Computed values

## gaseous NbI⁻, sextet, anion of: niobium monoiodide
ωB97X-D3(BJ) results
remark: a ground state's spin is unsure
Nb–I distance: 2.774 Å

## saddle point for the gas-phase NbI5 + Si2H6 → NbHI4 + SiH3SiH2I ligand-exchange reaction, on the singlet potential energy surface
ωB97X-D3(BJ) results
Nb-I distance (breaking bond): 2.91 Å
Mayer bond order (MBO) of the Nb–I bond being broken: 0.67
Si-H distance (breaking bond): 1.78 Å
Mayer bond order (MBO) of the Si–H bond being broken: 0.28
forming Nb–H bond length: 1.75 Å
BO_Mayer(Nb–H) of the forming bond: 0.59